- cubic TmAu (Pm-3m): DFT (r2SCAN) (remark: doubtful: the average over energy may be far from the value at the Fermi level itself, and can even change the other way) electronic density of states near the Fermi level (within about 0.2 eV) 3.975 states/eV per atom, mean Fermi velocity ⟨v_F⟩ 1.234 10⁵ m/s, spin polarisation in the vicinity of the Fermi level -86.34 %
- hexagonal Co4AlSi (P-6m2): DFT (LDA) electronic density of states near the Fermi level (within about 0.2 eV) 1.556 states/eV per atom, spin polarisation in the vicinity of the Fermi level -35.12 %, max. atomic spin moment m_s 0.494 μB
- tetragonal Ca3Hf3Cd2C2 (P-4m2): DFT (r2SCAN) electronic density of states near the Fermi level (within about 0.2 eV) 0.764 states/eV per atom
- corundum V2O3: DFT-PBEsol (remark: doubtful) electronic density of states near the Fermi level (within about 0.2 eV) 0.303 states/eV per atom, spin polarisation in the vicinity of the Fermi level 19.84 %
- tetragonal Sr2HfMnO6 (P4/mmm), biaxially strained by +2.4% in the (001) plane: DFT-PBEsol (remark: not the ground state; doubtful) electronic density of states near the Fermi level (within about 0.2 eV) 0.208 states/eV per atom, spin polarisation in the vicinity of the Fermi level 92.55 %, strain-induced change in total energy 15.61 meV/atom
- bcc W: DFT (r2SCAN) electronic density of states near the Fermi level (within about 0.2 eV) 0.387 states/eV per atom, mean Fermi velocity ⟨v_F⟩ 8.442 10⁵ m/s, G_Hill 161.5 GPa, Hill-averaged Young's modulus 414.8 GPa, stiffness matrix element C11 555.4 GPa, stiffness matrix element C12 202.8 GPa [experimental value: shear modulus = 160.6 GPa (bcc), Young's modulus = 400 GPa (bulk), C11 = 533 GPa (bcc), C12 = 206 GPa (single crystal)]
- orthorhombic PtNi3Al4 (Cmmm), [001], [010] shear strain component = +4.5%: rev-vdW-DF2 electronic density of states near the Fermi level (within about 0.2 eV) 0.371 states/eV per atom
- NaSn2As2 (R-3m), at 3 GPa: rSCAN electronic density of states near the Fermi level (within about 0.2 eV) 0.284 states/eV per atom